First-principles data

Crystal & Symmetry & System & Method & Remark & Magnetization M [μB per atom] \\
\hline
Co2PdAu6 & C2/m & - & HSE06 & - & 0.47 \\
FeCo6Ni2 & - & (001) film, about 10 Å thick (on the ordered crystal's own axes), with Pd for the outermost Co & HSE06 & - & 1.44 \\
YbCr2Si2 & I4/mmm & (100) surface, 3.7 Å film & PBEsol & - & 0.00 \\
CuS2C2O6F6 & P-1 & - & HISS & - & 0.06 \\
V2MoO6 & P42/mnm & (100) surface, 9.3 Å film & HSE06 & - & 0.33 \\
Fe5GaSn2 & Cmmm & - & BEEF-vdW & - & 1.28 \\
Y3Fe2B2N3 & I4/mmm & (100) surface, 5.1 Å film & vdW-DF2 & - & 0.28 \\
MnB & Cmcm & (100) surface, 5.8 Å film & r2SCAN & - & 1.37 \\
BaLaFeO4 & I4mm & - & r2SCAN & - & 0.68 \\
NpIrSn & P-62m & (10-10) surface, 12.6 Å film & LDA & - & 1.14 \\
YNiF5 & C2/c & (110) surface, 10.1 Å film & PBEsol & not the ground state & 0.29 \\
Mo2VO6 & P42/mnm & (001) surface, 8.3 Å film & PBEsol & - & 0.10 \\
Co3NiCu3 & Imm2 & (010) surface, 3.5 Å film & r2SCAN & - & 0.94 \\
ZrNbMn4 & P-3m1 & - & HSE06 & - & 1.60 \\
ScTi3 & - & (001) film, about 9 Å thick ({0001} on the underlying hexagonal axes), with Sn for the outermost Sc & PBEsol & - & 0.02 \\
CrFe5Ni6 & C2/m & (100) surface, 6.1 Å film & PBEsol & doubtful & 1.09 \\
FePd4Co2Pt2 & C2/m & - & TASK & - & 1.09 \\
Mn6Sn2CN & C2/m & - & PBEsol & - & 1.26 \\
wurtzite MnTe & - & (11-20) surface, 6.6 Å film & r2SCAN & not the ground state & 2.50 \\
Co5CuGa4 & P4/mmm & (101) surface, 11.1 Å film & r2SCAN & doubtful & 0.44 \\
VCo3Ga2 & P4/mmm & (110) surface, 5.7 Å film & r2SCAN & doubtful & 0.24 \\
NiCO5 & P1 & sheet, 1 layer & rVV10 & doubtful: the run may have ended in a false, metastable or unconverged electronic or spin state & 0.29 \\
Mn2IrRh2PtAl2 & P-4m2 & - & LDA & - & 1.10 \\
RhNi4 & I4/m & - & LDA & - & 0.67 \\